Simulation summary

When near-interface V_O, monoclinic HfO₂(001) on amorphous SiO₂ (defect depth 0.2 Å from interface 1, host m-HfO₂) is calculated with r2SCAN meta-GGA (remark: one site in one model; the defect moves or rebonds away from this site; the same calculation in HSE06 missed its lab check), the (+2/0) charge transition level above the VBM of monoclinic HfO₂ is 3.39 eV.